compound, space group, case, functional, remark, isotropic ³¹P hyperfine coupling constant [MHz], axial hyperfine parameter b of phosphorus-31 (with A∥ = a + 2b) [MHz]
zinc-blende GaP, F-43m, "N on P's site next to Si on Ga's site, charge 0, spin 1/2, about Cs symmetry, nucleus: P with 4 Ga at 2.36 to 2.38 Å, 6.13 Å from the atom with the most spin, mean of 2 alike", PBEsol on HSE06 geometries, probably depends on the cell's size; the isotropic part lacks core polarization; in a test radical the isotropic part was over 25% off the all-electron value, 93.3, 2.63